Calculated properties

Within DFT (r2SCAN), Ce3Cm5N8 in No. 166 is found to have a SOC-corrected formation energy of -1.624 eV atom⁻¹ and a DOS(E_F) (with SOC) of 0.44 per eV per atom.
Within r2SCAN+rVV10, Cm2Sb in No. 139 is found to have a SOC-corrected formation energy of -0.851 eV atom⁻¹ and a DOS(E_F) (with SOC) of 0.57 per eV per atom.
Within r2SCAN+rVV10, CsAuCmTe3 in No. 63 is found to have a SOC-corrected formation energy of -1.039 eV atom⁻¹ and a DOS(E_F) (with SOC) of 0.43 per eV per atom.
Ce5CmN6 in C2/m was studied in DFT (r2SCAN), where its SOC-corrected formation energy equals -1.678 eV atom⁻¹ and its DOS(E_F) (with SOC) equals 0.89 per eV per atom.
Cm2SiI2 in No. 164 was studied in r2SCAN+rVV10, where its SOC-corrected formation energy equals -1.155 eV atom⁻¹ and its DOS(E_F) (with SOC) equals 0.13 per eV per atom.
Within DFT (r2SCAN), Cm2RuH6 in Fm-3m is found to have a SOC-corrected formation energy of -0.504 eV atom⁻¹ and a DOS(E_F) (with SOC) of 0.34 per eV per atom.
Within DFT (r2SCAN), Th3CmO8 in No. 166 is found to have a SOC-corrected formation energy of -3.901 eV atom⁻¹ and a DOS(E_F) (with SOC) of 0.14 per eV per atom.
CeCm3N4 in No. 65 was studied in DFT (r2SCAN), where its SOC-corrected formation energy equals -1.605 eV atom⁻¹ and its DOS(E_F) (with SOC) equals 0.45 per eV per atom.